First-principles data

DFT-HSE06 gives Sr<sub>2</sub>CaO<sub>3</sub> [P-3m1, No. 164] a highest Gamma-point phonon wavenumber of the calculated cell of 480.7 1/cm.
DFT-PBEsol predicts that Li<sub>2</sub>MnSnSe<sub>4</sub> [I-4, No. 82] (-1.5% equibiaxial strain in (001)) has a highest Gamma-point phonon wavenumber of the calculated cell of 357.4 1/cm, a maximum local spin moment of 4.126 Bohr magnetons, a strain energy of 1.006 meV per atom and an average in-plane normal stress (+ tensile, − compressive) of -0.444 GPa.
HSE06+D3 gives HfRuIBr<sub>5</sub> [Cm, No. 8] a highest Gamma-point phonon wavenumber of the calculated cell of 254.1 1/cm.
PET-OMat-S (machine-learned potential) predicts that ordered Ca<sub>0.5</sub>Sr<sub>0.5</sub>Au<sub>2</sub> [C2/m, No. 12] has a highest Gamma-point phonon wavenumber of the calculated cell of 172.3 1/cm.
DFT-r2SCAN gives SrSn<sub>4</sub>Se<sub>3</sub>S<sub>2</sub> [Immm, No. 71] a highest Gamma-point phonon wavenumber of the calculated cell of 224.6 1/cm.
PET-OMat-S+D3(BJ) (machine-learned potential) gives Br₄I₂K₂Th [No. 12] a highest Gamma-point phonon wavenumber of the calculated cell of 175.6 1/cm.
PET-OMAD-S (machine-learned potential) gives CsBaBr<sub>3</sub> [R-3c, No. 167] a highest Gamma-point phonon wavenumber of the calculated cell of 141.2 1/cm.
DFT-r2SCAN gives K2PdBr4 [I4/mmm] a highest Gamma-point phonon wavenumber of the calculated cell of 245.2 1/cm.
WC gives NaLi<sub>2</sub>Bi [Immm, No. 71] a highest Gamma-point phonon wavenumber of the calculated cell of 337.9 1/cm.
EAM (force field) predicts that Mg<sub>4</sub>Pd<sub>3</sub>AuAl<sub>2</sub> [C2, No. 5] (remark: doubtful: it relaxed to a cell whose proportions differ from the given one's by over 8%) has a highest Gamma-point phonon wavenumber of the calculated cell of 305.7 1/cm and an enthalpy of mixing ΔH<sub>mix</sub> from the Immm end members Mg<sub>2</sub>Pd<sub>2</sub>Al and Mg<sub>2</sub>Au<sub>2</sub>Al of -1.920 meV per atom.
HSE06+D3(BJ) gives I<sub>2</sub>Cl [P1, No. 1] a highest Gamma-point phonon wavenumber of the calculated cell of 341.0 1/cm.
DFT-HSE06 gives CuAuSn<sub>2</sub>Sb<sub>2</sub> [P-4m2, No. 115] (remark: doubtful) a highest Gamma-point phonon wavenumber of the calculated cell of 129.1 1/cm.
DFT-PBEsol predicts that Cu<sub>2</sub>CoCrO<sub>4</sub> [C2/m, No. 12] (+2.4% equibiaxial strain in (001)) has a highest Gamma-point phonon wavenumber of the calculated cell of 716.5 1/cm, a maximum local spin moment of 2.418 Bohr magnetons, a strain energy of 8.403 meV per atom and an average in-plane normal stress (+ tensile, − compressive) of 5.431 GPa.
DFT-PBEsol predicts that Ti<sub>3</sub>SnO<sub>8</sub> [C222, No. 21] has a highest Gamma-point phonon wavenumber of the calculated cell of 796.6 1/cm and an enthalpy of mixing ΔH<sub>mix</sub> from the I41/amd end members TiO<sub>2</sub> and SnO<sub>2</sub> of 22.25 meV per atom.
r2SCAN+rVV10 gives ordered TlI<sub>0.25</sub>Cl<sub>0.75</sub> [Cm, No. 8] a highest Gamma-point phonon wavenumber of the calculated cell of 128.8 1/cm and an enthalpy of mixing ΔH<sub>mix</sub> from the Cmcm end members TlI and TlCl of 31.91 meV per atom.
DFT-PBEsol gives ordered NaAl<sub>0.5</sub>Ga<sub>0.5</sub>Se<sub>2</sub> [I-4, No. 82] a highest Gamma-point phonon wavenumber of the calculated cell of 366.5 1/cm, an enthalpy of mixing ΔH<sub>mix</sub> from the I-42d end members NaAlSe<sub>2</sub> and NaGaSe<sub>2</sub> of 0.474 meV per atom and a directional harmonic mean hole mass ⟨1/m<sub>h</sub>*⟩⁻¹ of 0.507 m_e.